| compound | symmetry | system | method | remark | result |
|---|---|---|---|---|---|
| tetragonal Ni2Fe(110) surface | I4/mmm | slab thickness = 3.6 Å | DFT (PBE) | - | mean density of states in a window of roughly ±0.2 eV centred on EF 1.171 states/eV per atom; largest atomic spin magnetic moment 2.982 Bohr magnetons |
| FeCo4 | I4/mmm | (110) surface, 5.2 Å film | revPBE | - | mean density of states in a window of roughly ±0.2 eV centred on EF 1.171 states/eV per atom; spin polarization around the Fermi energy -74.03 %; largest atomic spin magnetic moment 2.942 Bohr magnetons |
| gold (Au) | - | (311) surface plane, slab thickness = 11.1 Å | DFT (PBEsol) | - | mean density of states in a window of roughly ±0.2 eV centred on EF 0.322 states/eV per atom |
| rock-salt lanthanum monosulfide(001) surface | Fm-3m | slab thickness = 8.7 Å | PBE+SOC | - | mean density of states in a window of roughly ±0.2 eV centred on EF 0.431 states/eV per atom |
| CaBe2Ge2-type Ni2LaAs2(100) surface | - | slab thickness = 6.3 Å | DFT (PBE) | - | mean density of states in a window of roughly ±0.2 eV centred on EF 0.623 states/eV per atom |
| rutile tungsten dioxide(001) surface | P4_2/mnm | slab thickness = 5.3 Å | DFT (PBEsol) | - | mean density of states in a window of roughly ±0.2 eV centred on EF 0.185 states/eV per atom |
| face-centered cubic zirconium(001) surface | - | slab thickness = 8.9 Å | r2SCAN meta-GGA | - | mean density of states in a window of roughly ±0.2 eV centred on EF 1.903 states/eV per atom |
| rhombohedral PtTe | R-3m | - | DFT (PBEsol) | - | mean density of states in a window of roughly ±0.2 eV centred on EF 0.462 states/eV per atom; mean Fermi velocity ⟨vF⟩ 8.233 10⁵ m/s |
| HfTiGe2Si2 | C2 | (100) surface, 4.3 Å film | DFT (PBE) | - | mean density of states in a window of roughly ±0.2 eV centred on EF 0.653 states/eV per atom |
| ZrAlC2 | P4/mmm | - | DFT (PBE) | - | mean density of states in a window of roughly ±0.2 eV centred on EF 0.600 states/eV per atom; mean Fermi velocity ⟨vF⟩ 4.499 10⁵ m/s |
| tetragonal Ru2CeSi2(100) surface | I4/mmm | slab thickness = 8.3 Å | DFT (PBEsol) | - | mean density of states in a window of roughly ±0.2 eV centred on EF 1.437 states/eV per atom; spin polarization around the Fermi energy 19.13 %; largest atomic spin magnetic moment 0.226 Bohr magnetons |
| trigonal PtPdSbI | P3m1 | - | DFT (PBE) | - | mean density of states in a window of roughly ±0.2 eV centred on EF 0.412 states/eV per atom; mean Fermi velocity ⟨vF⟩ 5.170 10⁵ m/s |
| NiAsSe | P213 | (001) surface, 8.8 Å film | DFT (PBE) | - | mean density of states in a window of roughly ±0.2 eV centred on EF 0.494 states/eV per atom |
| trigonal AlCo2Si2 | P-3m1 | - | revPBE | - | mean density of states in a window of roughly ±0.2 eV centred on EF 0.292 states/eV per atom |
| Hf2TaC3 | I4/mmm | - | DFT (PBEsol) | - | mean density of states in a window of roughly ±0.2 eV centred on EF 0.223 states/eV per atom |
| MnFe3 | P-6m2 | (11-20) surface, 3.7 Å film | DFT (PBEsol) | doubtful | mean density of states in a window of roughly ±0.2 eV centred on EF 1.723 states/eV per atom |